{"compound": "clean (0001) face of Al2O3 in the alpha phase", "system": "C atom (in C5HF6O2; bonded to 3 F and C; one of 2 alike) of reacted hexafluoroacetylacetone (enol) (split into C5HF6O2 (on Al) and H (on O)), surface coverage 0.73 nm⁻²", "method": "r2SCAN on r2SCAN+rVV10 geometries", "remark": "other products may be lower", "Bader charge on C in the ground state [e]": 1.88}
{"compound": "HfO2(-111) (monoclinic, clean surface)", "system": "C atom (in C5H7O2; bonded to 3 H and C; one of 2 alike) of reacted acetylacetone (enol) (split into C5H7O2 (on Hf) and H (on O)), surface coverage 0.76 nm⁻²", "method": "r2SCAN on r2SCAN+rVV10 geometries", "remark": "other products may be lower", "Bader charge on C in the ground state [e]": 0.01, "Bader charge of C with the core hole (hole charge included) [e]": -1.15, "gain in QTAIM electron population of the adsorbate due to the core hole (exaggerates the charge transfer)": 0.12}
{"compound": "silanol-terminated SiO2 (α-cristobalite, (101) face) with 4.9 single ≡Si–OH sites per nm²", "system": "C atom (in CH2O; bonded to 2 H and O, and to O of the surface) of reacted HCHO (turned into CH3O2 (with OH from the slab, on Si)), surface coverage 0.61 nm⁻²", "method": "r2SCAN on r2SCAN+rVV10 geometries", "remark": "other products may be lower", "Bader charge on C in the ground state [e]": 1.09, "Bader charge of C with the core hole (hole charge included) [e]": 0.01, "gain in QTAIM electron population of the adsorbate due to the core hole (exaggerates the charge transfer)": 0.65}
{"compound": "pristine Rh(111)", "system": "C atom (bonded to 2 C and 2 Co) of intact adsorbed dicobalt hexacarbonyl tert-butylacetylene, surface coverage 1.01 nm⁻²", "method": "r2SCAN on r2SCAN+rVV10 geometries", "remark": "at best metastable, as a reacted form is lower", "Bader charge on C in the ground state [e]": -0.19, "Bader charge of C with the core hole (hole charge included) [e]": -1.17, "gain in QTAIM electron population of the adsorbate due to the core hole (exaggerates the charge transfer)": 0.96}
{"compound": "2×1-reconstructed Si(100) slab with both atoms of every dimer singly Cl-terminated", "system": "C atom (in C2H5; bonded to 3 H and C) of reacted GaEt3 (split into C4H10ClGa (with Cl from the slab, with no bond to the surface) and C2H5 (on Si)), surface coverage 0.85 nm⁻²", "method": "r2SCAN on r2SCAN+rVV10 geometries", "remark": "other products may be lower", "Bader charge on C in the ground state [e]": -0.03, "Bader charge of C with the core hole (hole charge included) [e]": -1.10, "gain in QTAIM electron population of the adsorbate due to the core hole (exaggerates the charge transfer)": 0.19}
{"compound": "Mo(110), with half a layer of O in threefold hollows (2×1)", "system": "C atom (bonded to H and 2 C; one of 5 alike) of intact adsorbed benzaldehyde, coverage 0.89 per nm²", "method": "r2SCAN on r2SCAN+rVV10 geometries", "Bader charge on C in the ground state [e]": -0.04, "Bader charge of C with the core hole (hole charge included) [e]": -1.25, "gain in QTAIM electron population of the adsorbate due to the core hole (exaggerates the charge transfer)": 0.58, "initial-state C 1s CLS range over like atoms (max − min) [eV]": 0.17}
{"compound": "bare Ru(0001)", "system": "C atom (in C2H5Zn; bonded to 2 H, C and Zn) of the adsorbed product of the step ZnEt2 → ZnEt* + Et*, coverage 0.99 per nm²", "method": "r2SCAN on r2SCAN+rVV10 geometries", "remark": "the product may have lower forms", "Bader charge on C in the ground state [e]": -0.26}
{"compound": "clean TiN(100) surface", "system": "C atom (bonded to 4 C) of intact adsorbed tBuCOOH, surface coverage 0.86 nm⁻²", "method": "r2SCAN on r2SCAN+rVV10 geometries", "remark": "at best metastable, as a reacted form is lower; the hole is probably overscreened in this small cell", "Bader charge of C with the core hole (hole charge included) [e]": -0.95, "gain in QTAIM electron population of the adsorbate due to the core hole (exaggerates the charge transfer)": 0.47}
{"compound": "clean RuAl(110) surface", "system": "C atom (bonded to O and Mo; one of 3 alike) of intact adsorbed Mo(CO)6, surface coverage 1.00 nm⁻²", "method": "r2SCAN on r2SCAN+rVV10 geometries", "remark": "at best metastable, as a reacted form is lower", "Bader charge on C in the ground state [e]": 0.95, "Bader charge of C with the core hole (hole charge included) [e]": 0.31, "gain in QTAIM electron population of the adsorbate due to the core hole (exaggerates the charge transfer)": 0.91, "initial-state C 1s CLS range over like atoms (max − min) [eV]": 0.11}
{"compound": "CoSi2(111) (bare, Si-Co-Si termination)", "system": "C atom (bonded to 3 H and N; C-N 1.49 Å; one of 8 alike) of intact adsorbed Ta(NMe2)5, surface coverage 0.91 nm⁻²", "method": "r2SCAN on r2SCAN+rVV10 geometries", "remark": "at best metastable, as a reacted form is lower", "Bader charge on C in the ground state [e]": 0.31, "Bader charge of C with the core hole (hole charge included) [e]": -0.82, "gain in QTAIM electron population of the adsorbate due to the core hole (exaggerates the charge transfer)": 0.40, "initial-state C 1s CLS range over like atoms (max − min) [eV]": 0.57}
{"compound": "β-Si3N4(0001) with 6.0 NH2 and 6.0 NH per nm²", "system": "C atom (in C7H13N2Zr; bonded to H, 2 C and Zr; one of 5 alike) of the adsorbed product of the step N-Zr(C5H5)(NMe2)2* + NH3 → N-Zr(C5H5)(NH2)(NMe2)* + HNMe2 (earlier: ZrCp(NMe2)3 binds at N-H and loses NMe2 as HNMe2), coverage 0.67 per nm²", "method": "r2SCAN on r2SCAN+rVV10 geometries", "remark": "the product may have lower forms", "Bader charge on C in the ground state [e]": -0.17, "Bader charge of C with the core hole (hole charge included) [e]": -1.27, "gain in QTAIM electron population of the adsorbate due to the core hole (exaggerates the charge transfer)": 0.14, "initial-state C 1s CLS range over like atoms (max − min) [eV]": 0.12}
{"compound": "titanium", "space_group": "P6_3/mmc, No. 194", "system": "one carbon atom captured by a single vacancy, C coordinated by 6 Ti", "method": "r²SCAN", "Bader charge on C [e]": -2.22, "V_Bader(C) [Å3]": 13.7}
{"compound": "bare NiSi(010), in the setting Pnma, whose b is the shortest axis", "system": "C atom (bonded to 3 H and C) of intact adsorbed HNEtMe, coverage 0.89 per nm²", "method": "r2SCAN on r2SCAN+rVV10 geometries", "remark": "the thin slab distorts; the surface is metastable, as it has a lower form", "Bader charge on C in the ground state [e]": 0.04}
{"compound": "surface-hydroxylated m-ZrO2(-111) (4.5 OH_br/nm²)", "system": "C atom (bonded to 3 H and N; one of 2 alike) of intact adsorbed SiMe3(NMe2), surface coverage 0.75 nm⁻²", "method": "r2SCAN on r2SCAN+rVV10 geometries", "remark": "a bond of the surface opens", "Bader charge on C in the ground state [e]": 0.22, "Bader charge of C with the core hole (hole charge included) [e]": -0.81, "gain in QTAIM electron population of the adsorbate due to the core hole (exaggerates the charge transfer)": 0.11, "initial-state C 1s CLS range over like atoms (max − min) [eV]": 0.06}
{"compound": "pristine W(110)", "system": "C atom (bonded to 3 H and C) of intact adsorbed EtCOOH, surface coverage 0.88 nm⁻²", "method": "r2SCAN on r2SCAN+rVV10 geometries", "Bader charge on C in the ground state [e]": 0.05, "Bader charge of C with the core hole (hole charge included) [e]": -1.13, "gain in QTAIM electron population of the adsorbate due to the core hole (exaggerates the charge transfer)": 0.37}
{"compound": "4H-SiC(0001), with one OH on each top Si atom", "system": "surface C atom (bonded to O and 3 Si; 2.2 Å below the adsorbate-free surface's top heavy atom) beside reacted F2 (split into F (on Si) and HF (with H from the slab, with no bond to the surface)), coverage 1.02 per nm²", "method": "r2SCAN on r2SCAN+rVV10 geometries", "remark": "an idealized termination; other products may be lower", "Bader charge on C in the ground state [e]": -1.55, "Bader charge of C with the core hole (hole charge included) [e]": -1.46}
{"compound": "gaseous (1,5-cyclooctadiene)(ethylcyclopentadienyl)iridium (Ir(EtCp)(cod))", "system": "C atom (bonded to 3 C and Ir), single molecule in vacuum", "method": "r2SCAN on r2SCAN+rVV10 geometries", "Bader charge on C in the ground state [e]": -0.02, "Bader charge of C with the core hole (hole charge included) [e]": -1.19}
{"compound": "bare (001) surface of C54-TiSi2", "system": "C atom (bonded to H, 2 C and Ru; one of 4 alike) of intact adsorbed RuCp2, surface coverage 0.64 nm⁻²", "method": "r2SCAN on r2SCAN+rVV10 geometries", "remark": "the thin slab distorts; the surface is metastable, as it has a lower form; partly dissociated, with a bond stretched by over 18%", "Bader charge on C in the ground state [e]": -0.09, "Bader charge of C with the core hole (hole charge included) [e]": -1.25, "gain in QTAIM electron population of the adsorbate due to the core hole (exaggerates the charge transfer)": 0.82, "initial-state C 1s CLS range over like atoms (max − min) [eV]": 0.21}
{"compound": "gaseous tetrahydrofuran (THF)", "system": "C atom (bonded to 2 H and 2 C; one of 2 alike), single molecule in vacuum", "method": "r2SCAN on r2SCAN+rVV10 geometries", "Bader charge on C in the ground state [e]": 0.01, "Bader charge of C with the core hole (hole charge included) [e]": -1.10}
{"compound": "hydroxylated cubic bixbyite Y2O3(111) (3.1 bridging OH/nm²)", "system": "C atom (in C2H5S; bonded to 3 H and C) of the adsorbed product of the step OH* + EtSH → SEt* + H2O, surface coverage 0.52 nm⁻²", "method": "r2SCAN on r2SCAN+rVV10 geometries", "remark": "the product may have lower forms", "Bader charge on C in the ground state [e]": 0.06, "Bader charge of C with the core hole (hole charge included) [e]": -1.12, "gain in QTAIM electron population of the adsorbate due to the core hole (exaggerates the charge transfer)": 0.12}
{"compound": "gaseous tris(N,N'-diisopropylformamidinato)indium (In(iPr-fmd)3)", "system": "C atom (bonded to H, N and 2 C; one of 6 alike), single molecule in vacuum", "method": "r2SCAN on r2SCAN+rVV10 geometries", "Bader charge on C in the ground state [e]": 0.46, "Bader charge of C with the core hole (hole charge included) [e]": -0.69, "initial-state C 1s CLS range over like atoms (max − min) [eV]": 0.06}
{"compound": "excess carbon atom in a-WSi2", "system": "in one cell, at the most stable site, with nearby atoms Si 1.89, Si 1.91, Si 1.91, W 2.14, W 2.15 Å away", "method": "r²SCAN", "remark": "a learned potential made the glass", "C Bader charge [e]": -2.37, "approximate V̄_C per atom [Å3]": 6.7, "maximum host-atom displacement (Si atom) [angstrom]": 0.29}
{"compound": "pristine surface of amorphous InGaZnO4", "system": "C atom (bonded to 3 H and Al; C-Al 2.03 Å) of intact adsorbed AlMe3, surface coverage 0.86 nm⁻²", "method": "r2SCAN on r2SCAN+rVV10 geometries", "remark": "one small patch, and a learned potential made the glass; at best metastable, as a reacted form is lower", "Bader charge on C in the ground state [e]": -0.62, "Bader charge of C with the core hole (hole charge included) [e]": -1.35, "gain in QTAIM electron population of the adsorbate due to the core hole (exaggerates the charge transfer)": 0.20}
{"compound": "bare anatase-phase TiO2 (101) substrate", "system": "C atom (in C6H18HfN3; bonded to 3 H and N; one of 6 alike) of the adsorbed product of the step Hf(NMe2)4 → Hf(NMe2)3* + NMe2*, surface coverage 0.86 nm⁻²", "method": "r2SCAN on r2SCAN+rVV10 geometries", "remark": "the product may have lower forms", "Bader charge on C in the ground state [e]": 0.27, "Bader charge of C with the core hole (hole charge included) [e]": -0.78, "gain in QTAIM electron population of the adsorbate due to the core hole (exaggerates the charge transfer)": 0.20, "initial-state C 1s CLS range over like atoms (max − min) [eV]": 0.40}
{"compound": "hydroxylated wurtzite ZnO(0001) (5.6 bridging OH/nm²)", "system": "C atom (in C2H5S; bonded to 2 H, C and S) of the adsorbed product of the step OH* + EtSH → SEt* + H2O, surface coverage 0.92 nm⁻²", "method": "r2SCAN on r2SCAN+rVV10 geometries", "remark": "the slab has an unscreened polarization field; the product may have lower forms", "Bader charge on C in the ground state [e]": -0.06, "Bader charge of C with the core hole (hole charge included) [e]": -1.06, "gain in QTAIM electron population of the adsorbate due to the core hole (exaggerates the charge transfer)": 0.25}
{"compound": "Ir(111) with one fcc-bound O atom per four top-layer Ir atoms (2×2 periodicity)", "system": "C atom (bonded to 3 H and C) of intact adsorbed EtSH, surface coverage 0.98 nm⁻²", "method": "r2SCAN on r2SCAN+rVV10 geometries", "Bader charge on C in the ground state [e]": 0.00}